Simulation summary

compound & space group & method & result \\
\hline
monoclinic RbRe3Br10 & C2/m, monoclinic & r2SCAN+rVV10 & m*_DOS (electrons) 9.8 m_0; effective density of states in the conduction band at 300 K 7.7e+20 cm^-3; gap to the next-higher conduction band 0.00 eV; mh 12 m_0; m*_DOS,h 11 m_0; effective density of states for holes at T = 300 K 9.1e+20 cm^-3 \\
rhombohedral Ba2PtZn6Al & R-3m, rhombohedral & r²SCAN & aluminum 3p occupation number per atom 3.6; occupied Al 3p band centre relative to EF -2.62 eV \\
monoclinic K2LiTl3Cl6 & C2/m, monoclinic & r2SCAN+rVV10 & minimum lithium–chlorine bond distance d_min 2.61 Å; minimum potassium–chlorine bond distance d_min 3.05 Å; minimum thallium–chlorine bond distance d_min 3.07 Å \\
tetragonal Hf2Pt2AlBi & I-42d, tetragonal & HSE & calculated minimum vertical gap between the valence and conduction bands 1.14 eV; calculated SOC-corrected band gap 1.03 eV; calculated smallest same-k valence-to-conduction gap with SOC 1.03 eV \\